We ran rev-vdW-DF2 on the reaction cyclo[CH2CH2CH2CHCH]* → cyclo[CH2CH2CHCHCH]* + H* on Ru(10-11) and found that its C-H distance in the transition state (breaking bond) is 1.55 Å, its magnitude of the transition state's imaginary frequency (rigid slab) is 879 cm-1, its net Bader charge on the adsorbate in the transition state is -0.35 e and its zero-point correction to the forward barrier is -0.18 eV.